## interstitial C near the interface of HfO2/SiO2 on Si(001) (model 2), 0.1 Å into the amorphous SiO2 from interface 3, the second interface of SiO2 with HfO2, bonded to 2 O + 1 Si at charge +2, bonded to 1 Hf + 1 O + 1 Si at charge -1, Fermi level at the VBM of Si, against graphite
HISS results
remark: one site in one model; includes a wider rearrangement of the stack; not checked against measurements
formation energy (charge 0): 4.05 eV
formation energy (charge -1): 5.37 eV

## cyclo[CH(CH$_3$)CH$_2$CH$_2$CH$_2$CH$_2$](ads) → cyclo[C(CH$_3$)CH$_2$CH$_2$CH$_2$CH$_2$](ads) + H(ads) on Al-terminated ZrAl$_3$(110) (D0_23 structure)
RPBE//rev-vdW-DF2 results
energy of the transition state relative to the gas-phase reactant: 1.86 eV

## bare β-Si3N4(0001), reaction SiH3* → SiH2* + H* (further dissociation; following SiH3(NiPr2) → SiH3* + NiPr2*; the grafted Si is bonded to one N of the surface), slab area 1.50 nm² per cell
r2SCAN+rVV10 results
remark: not checked against measurements
activation barrier: 0.54 eV
reverse barrier: 0.15 eV

## B4 ZnO, Sn$_{Zn}$-H$_{i}$ pair, M$_{tot}$ = 0 μ_B at q = +3, M$_{tot}$ = 1 μ_B at q = +2, metastable state at q = +3
DD-r2SCAN results
remark: one charge is never the lowest (negative U); the pair isn't bound at some charges; such values missed their lab check
relaxation energy (charge +3, from the geometry of charge +2): 2.23 eV

## AlN(10$\bar{1}$0) passivated with one OH group on every outermost Al and one H atom on every outermost N, band of the antisymmetric Mo-O stretch of O bonded to Mo (mixed with the bend of NH bonded to three Al; one mode per cell) at the reacting site after the step O-H* + MoO2Cl2 → O-MoO2Cl* + HCl, supercell cross-section 0.9 nm²
PBEsol results
remark: not checked against measurements; the product may have lower forms
infrared intensity (per cell, field normal to the surface): 130 km/mol

## HfF4(100), ligand transfer F* + HCOOH → HCOO* + HF, which hands HCOO to a top Hf atom (originally bonded to 6 F), 1.52 nm² cell
r2SCAN+rVV10 results
remark: the product has a lower form
length of the new O-Hf bond in the product: 2.20 Å

## dissociation of adsorbed CH$_3$CH$_2$I into adsorbed C$_2$H$_5$ and I on CH$_2$CHCH$_2$-precovered Rh(111) (3.0 CH$_2$CHCH$_2$ per nm²), cell cross-section 1.01 nm^2
rev-vdW-DF2 results
C-I distance in the transition state (breaking bond): 2.85 Å
magnitude of the transition state's imaginary frequency (rigid slab): 251 cm-1
net Bader charge on the adsorbate in the transition state: -0.04 e
zero-point correction to the forward barrier: -0.05 eV

## the aqueous cleavage of the Ge-Ge bond of GeH3-GeH3 (a cluster model of germanium) by water (helped by H3PO4), 3 further explicit waters, etchant at 1 mol/L, direct path with no adduct
B3LYP-D4/C-PCM results
remark: this method missed its lab check; ωB97M-V's barriers for Ge and SiGe are far above those from measured etch rates
Gibbs energy rise at 25 °C (between the two points that set ωB97M-V's barrier): 182.8 kJ/mol

## gaseous n-C5H12, name: pentane
G0W0@ωB97X-D3(BJ)//ωB97X-D3(BJ) results
remark: not checked against measurements
binding energy of occupied level 13 (counted from the highest, with levels of like energy grouped): 22.1 eV
binding energy of occupied level 14 (counted from the highest, with levels of like energy grouped): 24.1 eV
binding energy of occupied level 15 (counted from the highest, with levels of like energy grouped): 25.5 eV

## gas-phase dissociative ionization e⁻ + V(NMe2) → V + NMe2⁺ (rearranged) + 2 e⁻
r2SCAN-D4//ωB97X-D3(BJ) results
remark: not checked against measurements; a ground state's spin is unsure
thermochemical threshold energy at 0 K: 9.48 eV

## SiH$_2$Cl$_2$(ads) → SiH$_2$Cl(ads) + Cl(ads) on Mo$_3$Si(110) (Si termination, F precoverage 14.8 nm⁻²), cell cross-section 1.35 nm^2
RPBE//rev-vdW-DF2 results
remark: the surface itself rearranges; the layer rearranges into a lower form than its reference; it may split as it lands; the layer has a lower arrangement that the search missed; counts from the reactant's rearranged layer; the top may be too high, as its layer is in a higher form than the reactant's; may include a further rebuilding of the surface; the reactant is unbound in this method, so this means little
activation barrier from the adsorbed reactant: 3.46 eV

## Si diffusion along the W Σ13(431)[$\bar{1}$11] symmetric tilt GB (bcc)
PBEsol results
remark: the same calculation in r2SCAN missed its lab check
migration barrier of the pair of substitutional Si and a vacancy on W sites (along [-111]): 1.74 eV
migration barrier of the pair of substitutional Si and a vacancy on W sites (along [2-57]): 2.10 eV
migration barrier of the Si interstitial or interstitialcy (along [-111]): 0.87 eV
migration barrier of the Si interstitial or interstitialcy (along [2-57]): 3.41 eV

## W self-diffusion along the coincidence interface of W(001) with TiN(001), 8:9 heterointerface supercell, azimuthal angle 45°, misfit strain of -0.2% and -0.2% accommodated in TiN
RPBE results
remark: the same calculation in r2SCAN missed its lab check; an idealized interface
activation energy including any defect formation (along [010]): 3.04 eV
activation energy including any defect formation (along [-100]): 3.04 eV

## aqueous conversion of [Zr(C2H3O3)(OH)(H2O)5]²⁺ (dodecahedral, singlet, ligand bound by 1 alcohol OH and 1 carboxyl O, protonated at coordinated alcohol O) to [Zr(C2H2O3)(H2O)6]²⁺ (dodecahedral, singlet, ligand bound by 1 alcohol O and 1 carboxyl O), balanced by liquid water; ligand, in any protonation state: glycolate
ωB97M-V/SMD//B3LYP-D4 with no outer waters results
remark: not checked against measurements
standard Gibbs energy change at 25 °C: -5.7 kJ/mol

## fluorinated rutile SnO2(110), with 4.7 terminal F and 4.7 bridging F per nm², band of the symmetric Sn-F stretch of F bonded to two Sn (6 modes per cell), supercell cross-section 1.3 nm²
rev-vdW-DF2 results
remark: not checked against measurements
infrared intensity (per cell, field normal to the surface): 51 km/mol

## additional S atom in a-Ti$_{35}$Al$_{15}$N$_{50}$, single configuration, highest saddle point along the easiest infinite (percolating) pathway, N/Ti/Ti/Ti neighbours at 1.69/2.28/2.31/2.40 Å, no zero-point correction
r2SCAN results
remark: not checked against measurements; an unconverged hop may be higher; for H in metallic glasses such barriers are mostly above the measured ones; a learned potential made the glass
activation energy of permeation (per atom, from triplet S2 gas): 2.82 eV